First-principles data

Formula	System	Theory	Remark	Height of Si relative to the top atomic plane of the clean surface [Å]	r(Si–nearest Pt) [Å]	q_Bader(Si) [e]
saddle point for Si migration into the Pt(111) surface	2.1 Si atoms/nm², between its most stable site on the surface and that up to 2.15 Å deep	rev-vdW-DF2	the saddle leads to a state with a displaced host atom	0.93	2.19	1.61